r2SCAN meta-GGA predicts that Mn3Ni (Pmmn) has a principal component of the electric field gradient at the nickel site of -0.68 ×10²¹ V/m², an asymmetry parameter of the electric field gradient at Ni of 0.79, an absolute value of the nuclear quadrupole coupling constant of nickel of 2.65 MHz and a highest Ni NQR frequency of 1.46 MHz.